DFT results

Compound; Space group; Method; Density [g/cm³]; Energy above competing phases [meV/atom]; Cohesive energy [eV/atom]; States at Fermi level [per eV per atom]
Ni3TiTe5; P-1; r2SCAN+rVV10; 7.00; 35; 3.97; 0.63